Computed values

| formula | symmetry | system | theory | remark | result |
|---|---|---|---|---|---|
| wurtzite ZnO | P63mc | interstitial N, charge 0, spin 1/2, about Cs symmetry, nucleus: O with 1 N at 1.36 Å and 2 Zn at 1.97 Å, 1.36 Å from the atom with the most spin | DD-PBE0 on HSE06 geometries | - | isotropic part of the ¹⁷O hyperfine tensor -19.1 MHz; electron–nuclear dipolar coupling constant T for ¹⁷O (A∥ = A<sub>iso</sub> + 2T) -34.4 MHz; ¹⁷O quadrupole coupling constant 11.9 MHz; net unpaired spin inside the atomic Voronoi polyhedron 0.174 electrons |
| atomic Cl adsorbed on Si-terminated IrSi(011) (axes b < a < c) precovered with 7.6 Si per nm² | - | 1.57 nm² cell | rev-vdW-DF2 | this method missed its lab check on clean surfaces; the surface itself rearranges | energy of adsorption (negative = exothermic) -3.64 eV; change in adsorption energy relative to the clean surface (positive = weaker binding) 0.00 eV |
| A-La<sub>2</sub>O<sub>3</sub> | - | Sb-for-La substitution, spin magnetic moments of 1 and 0 μB in charge states +1 and 0, respectively | HISS | one charge is never the lowest (negative U); such values missed their lab check | ΔE<sub>rel</sub> at q = +1, initial geometry q = 0 1.26 eV; HR factor, q = +1, starting at the q = 0 geometry 32; effective harmonic phonon energy of the q = +1 potential energy curve in the +1/0 configuration coordinate diagram 34 meV; ΔE<sub>rel</sub> at q = 0, initial geometry q = +1 1.38 eV; HR factor, q = 0, starting at the q = +1 geometry 37; effective harmonic phonon energy of the q = 0 potential energy curve in the +1/0 configuration coordinate diagram 33 meV |
| amorphous In-Zn oxide (In:Zn = 1:1) | - | O atom (bonded to 2 In and 1 Zn; to 3 In and 1 Zn without the defect; 3.99 Å from the defect) at an O vacancy (charge +2; the missing O was bonded to 3 In and 1 Zn; nearest metals Zn at 1.8 Å, In at 2.5 Å, In at 2.7 Å, In at 2.7 Å and Zn at 3.0 Å) | HSE06 on r²SCAN geometries | such values missed their lab check; a learned potential made the glass; includes a lasting rearrangement of the glass | C_Q(¹⁷O) 5.44 MHz |
| Ta<sub>2</sub>C | No. 164 | Ga-for-C substitution, chemical-potential range limited by precipitation of the pure elements or by vacancies forming spontaneously, without other compounds as competing phases | r2SCAN | not checked against measurements | Ga impurity formation energy in the Ta-rich limit, referenced to bulk Ga 3.51 eV; Ga impurity formation energy in the C-rich limit, referenced to bulk Ga 5.71 eV |
| amorphous In-Ga oxide (In:Ga = 2:1) | - | In atom (bonded to 7 O; 3.61 Å from the defect) at interstitial H (charge -1; as H on metal; nearest metals Ga at 1.7 Å, In at 2.2 Å, In at 2.8 Å, Ga at 2.9 Å and Ga at 3.1 Å) | HSE06 on r²SCAN geometries | such values missed their lab check, which had only other elements; a learned potential made the glass; the structure isn't a minimum in HSE06; usually not the lowest form at this charge | ¹¹⁵In NMR quadrupolar coupling parameter C_Q -247 MHz |
| hydroxylated α-Al2O3(1-102), with 4.1 terminal OH and 4.1 bridging OH per nm², after replacing 8.2 OH per nm² by F | - | 1.22 nm² cell | HSE06//r²SCAN+rVV10 | a rebuilt layer, which a real surface needn't reach; the starting surface has a lower form | energy of the highest occupied electronic state in the slab's upper half, with the vacuum level at zero -8.55 eV; lowest empty level of the top half of the slab, measured from vacuum -2.43 eV |
| fluorinated rutile SnO<sub>2</sub>(110) (9.3 F/nm²) | - | reaction Sn(dmae)2* + F* + Hdmae(g) → Sn(dmae)3* + HF(g) (dmae = 2-dimethylaminoethoxide) at a top Sn atom (originally bonded to 5 O and 1 F), in-plane supercell area: 1.29 nm2 | rev-vdW-DF2//r²SCAN+rVV10 | not checked against measurements; a ligand is more a radical than an anion; a state may be metastable; crowded by its periodic images; its electronic state is in doubt; sensitive to the slab's thickness | energy of reaction for ligand uptake 0.01 eV |